{"formula": "film of Zn2SnO4(001) [spinel (100)] on PbS(100)", "xc": "r2SCAN+rVV10", "work of separation [J/m²]": 1.24, "shortest distance across [Å]": 2.31, "interface dipole [eV]": 0.267}
{"formula": "film of LaAsTe(101) on BaS(100)", "xc": "r2SCAN+rVV10", "work of separation [J/m²]": 0.479, "shortest distance across [Å]": 2.99, "interface dipole [eV]": 0.848}
{"formula": "Pmmn Ag3Sn(100) on P21/m V2O5(001)", "xc": "r2SCAN+rVV10", "remark": "this method failed a lab check: work of separation", "work of separation [J/m²]": 0.927}
{"formula": "film of cubic ZnS(110) on trigonal Si3N4(10-10)", "xc": "r2SCAN+rVV10", "work of separation [J/m²]": 1.54, "shortest distance across [Å]": 2.00, "interface dipole [eV]": 0.684}
{"formula": "film of V2C(111) on monoclinic HfO2(11-1)", "xc": "r2SCAN+rVV10", "remark": "this method failed a lab check: work of separation", "work of separation [J/m²]": 2.45}
{"formula": "film of hexagonal Co(0001) on RuO2(100)", "xc": "r2SCAN+rVV10", "work of separation [J/m²]": 3.14, "shortest distance across [Å]": 1.91}
{"formula": "film of Ta3Al2C(100) on InNbO4(010)", "xc": "r2SCAN+rVV10", "remark": "this method failed a lab check: work of separation", "work of separation [J/m²]": 2.47}
{"formula": "film of NbB(010) on ZrN(100)", "xc": "r2SCAN+rVV10", "work of separation [J/m²]": 5.61, "shortest distance across [Å]": 2.21, "contact potential [eV]": 1.85}
{"formula": "P63/mmc Co(0001) on P63mc PbI2(0001) [4H polytype]", "xc": "r2SCAN+rVV10", "remark": "this method failed a lab check: work of separation", "work of separation [J/m²]": 0.486}
{"formula": "film of KBr(100) on AgAlTe2(101)", "xc": "r2SCAN+rVV10", "work of separation [J/m²]": 0.248, "shortest distance across [Å]": 2.44, "interface dipole [eV]": -1.49}
{"formula": "I4/mmm In(001) on R-3m Ba2PCl(10-14)", "xc": "r2SCAN+rVV10", "remark": "this method failed a lab check: work of separation", "work of separation [J/m²]": 0.800}
{"formula": "Fm-3m Rb2O(100) on I4/mmm Sr4As2O(001)", "xc": "r2SCAN+rVV10", "work of separation [J/m²]": 0.887, "shortest distance across [Å]": 2.44, "interface dipole [eV]": -4.96}
{"formula": "film of tetragonal ZrO2(001) on monoclinic HfZrO4(001) [ferroelectric hafnia (100)]", "xc": "r2SCAN+rVV10", "work of separation [J/m²]": 3.48, "shortest distance across [Å]": 2.13, "interface dipole [eV]": -0.139}
{"formula": "film of TiN(100) on V2AlC(0001)", "xc": "r2SCAN+rVV10", "work of separation [J/m²]": 3.08, "shortest distance across [Å]": 2.08, "contact potential [eV]": -2.07}
{"formula": "film of Bi(01-12) on hexagonal CdSe(10-10)", "xc": "r2SCAN+rVV10", "remark": "this method failed a lab check: work of separation", "work of separation [J/m²]": 0.408}
{"formula": "film of CsO(013) on RbH(100)", "xc": "r2SCAN+rVV10", "work of separation [J/m²]": 0.0909, "shortest distance across [Å]": 3.56, "interface dipole [eV]": 0.0433}
{"formula": "P42/mnm IrO2(110) on P6/mmm YSi2(10-10)", "xc": "r2SCAN+rVV10", "work of separation [J/m²]": 3.48, "shortest distance across [Å]": 1.71, "contact potential [eV]": 1.46}
{"formula": "I41/a ZrGeO4(001) on Pnna GeAsSe(001)", "xc": "r2SCAN+rVV10", "work of separation [J/m²]": 0.492, "shortest distance across [Å]": 2.99, "interface dipole [eV]": 0.735}
{"formula": "R-3c GaF3(01-12) on R-3c InBO3(10-11)", "xc": "r2SCAN+rVV10", "work of separation [J/m²]": 1.08, "shortest distance across [Å]": 1.86, "interface dipole [eV]": 1.96}
{"formula": "film of NdPt2(110) on InF3(01-12)", "xc": "r2SCAN+rVV10", "remark": "this method failed a lab check: work of separation", "work of separation [J/m²]": 3.06}
{"formula": "film of Bi4Se3(0001) on LaSn3(111)", "xc": "r2SCAN+rVV10", "work of separation [J/m²]": 0.675, "shortest distance across [Å]": 2.86, "contact potential [eV]": 1.65}
{"formula": "film of Pt(111) on ScB12(110)", "xc": "r2SCAN+rVV10", "work of separation [J/m²]": 4.75, "shortest distance across [Å]": 2.07, "contact potential [eV]": 1.84}
{"formula": "film of InP(110) on cubic SrZrO3(110)", "xc": "r2SCAN+rVV10", "work of separation [J/m²]": 1.33, "shortest distance across [Å]": 2.13, "interface dipole [eV]": 1.35}
{"formula": "film of Pd(100) on Cu(100)", "xc": "r2SCAN+rVV10", "work of separation [J/m²]": 3.72, "shortest distance across [Å]": 2.45, "contact potential [eV]": 0.508}